DFT results

Sc3Zr2Co2 (C2/m), at 12 GPa by BEEF-vdW → mean density of states in a window of roughly ±0.2 eV centred on E_F 1.036 states/eV per atom